Calculated properties

r2SCAN gives Pb5V3O12F (P63/m) a calculated band gap of 3.16 eV. r2SCAN+rVV10 predicts that Hg7Cd16RhSe16S8 (P1) has a calculated band gap of 0.57 eV. HSE06 predicts that In2AlN3 (Cmc21) has a calculated band gap of 2.06 eV. HSE06 predicts that LiBiBr4 (C2/m) has a calculated band gap of 3.05 eV.